Formula, Case, Theory, Remark, Result
amorphous InGaZnO4, "O atom (neighbours Ga at 1.81 Å (which has 4 O), Ga at 1.94 Å (5 O), In at 2.07 Å (5 O)), defect-free quenched configuration #6, spectral broadening 1 eV, measured ZnO peak used as the energy calibration standard", LAK with a full core hole on r2SCAN geometries, not checked against measurements; a learned potential made the glass, "O K-edge absorption intensity at the top of peak 1 of 4 (as a cross section) 1.02 Mb; σ_abs at O K-edge peak 2 of 4 0.68 Mb; O K-edge XAS peak height (absolute cross section, 3rd of 4 peaks) 0.72 Mb; O K-edge NEXAFS peak height (absolute cross section, 4th of 4 peaks) 0.54 Mb"
amorphous 1:3:2 indium-gallium-zinc oxide, "O atom (neighbours Ga at 1.87 Å (which has 4 O), Ga at 1.92 Å (3 O), In at 2.09 Å (5 O); 2.3 Å from the defect) at an O vacancy (charge 0; the missing O was bonded to 1 In, 1 Ga and 1 Zn; nearest metals Ga at 1.4 Å, Zn at 1.6 Å, In at 2.4 Å, Ga at 3.1 Å and In at 3.4 Å), convolved with a 1 eV broadening function, energies calibrated on the observed peak of ZnO", r2SCAN with half a core hole, not checked against measurements; a learned potential made the glass, "O K-edge absorption intensity at the top of peak 1 of 3 (as a cross section) 1.03 Mb; σ_abs at O K-edge peak 2 of 3 0.95 Mb; O K-edge XAS peak height (absolute cross section, 3rd of 3 peaks) 0.50 Mb"
amorphous In-Ga-Zn oxide (In:Ga:Zn = 4:2:3), "O atom (neighbours Zn at 1.87 Å (which has 4 O), In at 2.06 Å (5 O), In at 2.08 Å (6 O)), defect-free, quenched sample 2, 1 eV broadening, energy scale calibrated to ZnO's measured peak", r2SCAN with half a core hole, not checked against measurements; a learned potential made the glass, "O K-edge absorption intensity at the top of peak 1 of 4 (as a cross section) 0.84 Mb; σ_abs at O K-edge peak 2 of 4 0.88 Mb; O K-edge XAS peak height (absolute cross section, 3rd of 4 peaks) 0.94 Mb; O K-edge NEXAFS peak height (absolute cross section, 4th of 4 peaks) 0.56 Mb"
amorphous 2:1:1 indium-gallium-zinc oxide, "O atom (neighbours Ga at 1.91 Å (which has 5 O), In at 2.05 Å (5 O), In at 2.25 Å (6 O), In at 2.36 Å (6 O)), defect-free quenched configuration #3, spectral broadening 1 eV, measured ZnO peak used as the energy calibration standard", r2SCAN with half a core hole, not checked against measurements; a learned potential made the glass, "O K-edge absorption intensity at the top of peak 1 of 4 (as a cross section) 0.78 Mb; σ_abs at O K-edge peak 2 of 4 1.02 Mb; O K-edge XAS peak height (absolute cross section, 3rd of 4 peaks) 0.94 Mb; O K-edge NEXAFS peak height (absolute cross section, 4th of 4 peaks) 0.48 Mb"
"indium zinc oxide (amorphous, 1 In per 3 Zn)", "O atom (neighbours Zn at 1.94 Å (which has 5 O), In at 2.08 Å (5 O), In at 2.16 Å (6 O)), defect-free quenched configuration #2, spectral broadening 1 eV, measured ZnO peak used as the energy calibration standard", r2SCAN with half a core hole, not checked against measurements; a learned potential made the glass, "O K-edge absorption intensity at the top of peak 1 of 3 (as a cross section) 0.73 Mb; σ_abs at O K-edge peak 2 of 3 1.07 Mb; O K-edge XAS peak height (absolute cross section, 3rd of 3 peaks) 0.40 Mb"
amorphous Ga2O3, "O atom (neighbours Ga at 1.82 Å (which has 4 O), Ga at 1.90 Å (5 O), Ga at 1.97 Å (5 O)), defect-free quenched configuration #3, spectral broadening 1 eV, measured ZnO peak used as the energy calibration standard", LAK with a full core hole on r2SCAN geometries, not checked against measurements; a learned potential made the glass, "O K-edge absorption intensity at the top of peak 1 of 3 (as a cross section) 1.07 Mb; σ_abs at O K-edge peak 2 of 3 0.87 Mb; O K-edge XAS peak height (absolute cross section, 3rd of 3 peaks) 0.78 Mb"
amorphous In-Ga-Zn oxide (In:Ga:Zn = 3:1:2), "O atom (neighbours Zn at 2.01 Å (which has 4 O), In at 2.14 Å (5 O), In at 2.21 Å (6 O), In at 2.23 Å (5 O)), defect-free, quenched sample 4, 1 eV broadening, energy scale calibrated to ZnO's measured peak", r2SCAN with a full core hole, not checked against measurements; a learned potential made the glass, "O K-edge absorption intensity at the top of peak 1 of 3 (as a cross section) 0.89 Mb; σ_abs at O K-edge peak 2 of 3 0.74 Mb; O K-edge XAS peak height (absolute cross section, 3rd of 3 peaks) 0.57 Mb"
amorphous In-Ga-Zn oxide (In:Ga:Zn = 10:1:1), "O atom (neighbours In at 2.08 Å (which has 4 O), Zn at 2.09 Å (5 O), In at 2.11 Å (5 O), In at 2.52 Å (6 O)), defect-free, quenched sample 3, 1 eV broadening, energy scale calibrated to ZnO's measured peak", r2SCAN with half a core hole, not checked against measurements; a learned potential made the glass, "O K-edge absorption intensity at the top of peak 1 of 4 (as a cross section) 0.97 Mb; σ_abs at O K-edge peak 2 of 4 1.08 Mb; O K-edge XAS peak height (absolute cross section, 3rd of 4 peaks) 0.52 Mb; O K-edge NEXAFS peak height (absolute cross section, 4th of 4 peaks) 0.45 Mb"
amorphous 5:1:3 indium-gallium-zinc oxide, "O atom (neighbours Zn at 1.99 Å (which has 4 O), Zn at 1.99 Å (4 O), Ga at 2.05 Å (5 O), In at 2.10 Å (5 O)), defect-free quenched configuration #3, spectral broadening 1 eV, measured ZnO peak used as the energy calibration standard", r2SCAN with half a core hole, not checked against measurements; a learned potential made the glass, "O K-edge absorption intensity at the top of peak 1 of 4 (as a cross section) 1.02 Mb; σ_abs at O K-edge peak 2 of 4 1.02 Mb; O K-edge XAS peak height (absolute cross section, 3rd of 4 peaks) 1.00 Mb; O K-edge NEXAFS peak height (absolute cross section, 4th of 4 peaks) 0.62 Mb"
amorphous In-Zn oxide (In:Zn = 1:1), "O atom (neighbours In at 2.01 Å (which has 5 O), Zn at 2.08 Å (4 O), In at 2.12 Å (6 O), In at 2.38 Å (6 O)), defect-free, quenched sample 2, 1 eV broadening, energy scale calibrated to ZnO's measured peak", r2SCAN with a full core hole, not checked against measurements; a learned potential made the glass, "O K-edge absorption intensity at the top of peak 1 of 3 (as a cross section) 0.90 Mb; σ_abs at O K-edge peak 2 of 3 0.84 Mb; O K-edge XAS peak height (absolute cross section, 3rd of 3 peaks) 0.38 Mb"
amorphous 1:2:1 indium-gallium-zinc oxide, "O atom (neighbours Ga at 2.00 Å (which has 5 O), Zn at 2.10 Å (5 O), In at 2.11 Å (5 O), In at 2.12 Å (5 O)), defect-free quenched configuration #2, spectral broadening 1 eV, measured ZnO peak used as the energy calibration standard", LAK with a full core hole on r2SCAN geometries, not checked against measurements; a learned potential made the glass, "O K-edge absorption intensity at the top of peak 1 of 4 (as a cross section) 0.79 Mb; σ_abs at O K-edge peak 2 of 4 0.84 Mb; O K-edge XAS peak height (absolute cross section, 3rd of 4 peaks) 0.65 Mb; O K-edge NEXAFS peak height (absolute cross section, 4th of 4 peaks) 0.45 Mb"
amorphous 1:1:4 indium-gallium-zinc oxide, "O atom (neighbours Zn at 1.87 Å (which has 3 O), Zn at 2.02 Å (5 O), Zn at 2.06 Å (4 O), Zn at 2.14 Å (5 O)), defect-free quenched configuration #1, spectral broadening 1 eV, measured ZnO peak used as the energy calibration standard", r2SCAN with a full core hole, not checked against measurements; a learned potential made the glass, "O K-edge absorption intensity at the top of peak 1 of 4 (as a cross section) 0.92 Mb; σ_abs at O K-edge peak 2 of 4 0.81 Mb; O K-edge XAS peak height (absolute cross section, 3rd of 4 peaks) 0.72 Mb; O K-edge NEXAFS peak height (absolute cross section, 4th of 4 peaks) 0.48 Mb"
amorphous In-Ga oxide (In:Ga = 1:1), "O atom (neighbours Ga at 1.85 Å (which has 5 O), In at 2.07 Å (5 O), In at 2.09 Å (6 O)), defect-free, quenched sample 2, 1 eV broadening, energy scale calibrated to ZnO's measured peak", r2SCAN with a full core hole, not checked against measurements; a learned potential made the glass, "O K-edge absorption intensity at the top of peak 1 of 4 (as a cross section) 1.03 Mb; σ_abs at O K-edge peak 2 of 4 0.75 Mb; O K-edge XAS peak height (absolute cross section, 3rd of 4 peaks) 0.78 Mb; O K-edge NEXAFS peak height (absolute cross section, 4th of 4 peaks) 0.43 Mb"
amorphous 2:1:2 indium-gallium-zinc oxide, "O atom (neighbours Ga at 1.85 Å (which has 4 O), Ga at 1.87 Å (4 O), Zn at 2.09 Å (3 O); 3.16 Å from the defect) at an O vacancy (charge 0; the missing O was bonded to 1 In, 1 Ga and 2 Zn; nearest metals Zn at 1.6 Å, Ga at 1.8 Å, Zn at 1.8 Å, In at 2.9 Å and Zn at 3.4 Å), convolved with a 1 eV broadening function, energies calibrated on the observed peak of ZnO", LAK with a full core hole on r2SCAN geometries, not checked against measurements; a learned potential made the glass, "O K-edge absorption intensity at the top of peak 1 of 4 (as a cross section) 0.96 Mb; σ_abs at O K-edge peak 2 of 4 1.05 Mb; O K-edge XAS peak height (absolute cross section, 3rd of 4 peaks) 0.94 Mb; O K-edge NEXAFS peak height (absolute cross section, 4th of 4 peaks) 0.39 Mb"
amorphous In-Ga-Zn oxide (In:Ga:Zn = 1:3:6), "O atom (neighbours Ga at 1.87 Å (which has 4 O), Zn at 1.90 Å (4 O), Zn at 1.95 Å (4 O), Zn at 2.21 Å (4 O)), defect-free, quenched sample 3, 1 eV broadening, energy scale calibrated to ZnO's measured peak", r2SCAN with half a core hole, not checked against measurements; a learned potential made the glass, O K-edge absorption intensity at the top of peak 1 of 2 (as a cross section) 1.04 Mb; σ_abs at O K-edge peak 2 of 2 1.44 Mb
amorphous In-Ga-Zn oxide (In:Ga:Zn = 2:2:1), "O atom (neighbours Ga at 1.84 Å (which has 4 O), Zn at 1.94 Å (4 O), Ga at 1.97 Å (5 O)), defect-free, quenched sample 2, 1 eV broadening, energy scale calibrated to ZnO's measured peak", r2SCAN with a full core hole, not checked against measurements; a learned potential made the glass, "O K-edge absorption intensity at the top of peak 1 of 3 (as a cross section) 1.17 Mb; σ_abs at O K-edge peak 2 of 3 0.96 Mb; O K-edge XAS peak height (absolute cross section, 3rd of 3 peaks) 0.70 Mb"